Computed values

We ran r2SCAN+rVV10 on an unsupported (210) nanosheet comprising 8 cationic layers of antipolar Pbca-Hf₀.₅Zr₀.₅O₂ (6 H₂O adsorbed on each side of the slab per 73 Å² cell, Hf and Zr on alternating planes, indexed to a 10.0 × 5.2 × 5.1 Å bulk cell) (remark: not checked against measurements; sensitive to the arrangement of H) and found that its effective coordination number in cation layer 1 (counted from the face with the higher vacuum level) is 6.8, its effective coordination number in cation layer 2 (counted from the face with the higher vacuum level) is 6.8, its effective coordination number in cation layer 3 (counted from the face with the higher vacuum level) is 6.8, its effective coordination number in cation layer 4 (counted from the face with the higher vacuum level) is 6.9, its effective coordination number in cation layer 5 (counted from the face with the higher vacuum level) is 6.9 and its effective coordination number in cation layer 6 (counted from the face with the higher vacuum level) is 6.8.